formula  symmetry  case  theory  remark  result
Sn2InTaO6  P4/mmm  -  PBEsol  -  theoretical band gap 1.6 eV
C2K2Pt  P-3m1  -2% isotropic strain within the (0001) plane  PBE0  doubtful: it includes the strain energy of another functional's geometry  energy relative to the unstrained cell 3.460 meV/atom
CdCu5O6  Cm  -  MACE-MPA-0 (machine-learned potential)  -  formation energy -0.7 eV per atom
Pb2AlTaO6  P4/mmm  -  PBE  -  volume 13 Å³ per atom